Calculated properties

Crystal, System, Method, "min. d(O–Cu), adsorbate O to surface Cu [angstrom]"
ethylene glycol adsorbed on bare Cu(111), "coverage 1.14 per nm², intact", vdW-DF2, 2.37